DFT results

We ran rev-vdW-DF2 on the elementary step Si2H6* → SiH3SiH2* + H* on Cl-covered Mo(110) with 5.3 preadsorbed Cl atoms per nm² (1.12 nm² cell) (remark: this method missed its lab check on clean surfaces' barriers; the layer rearranges into a higher form than its reference, and a lower one may exist; an adsorbate has partly split; an adsorbed state may be short-lived) and found that its reverse activation barrier from the separately adsorbed products is 0.00 eV.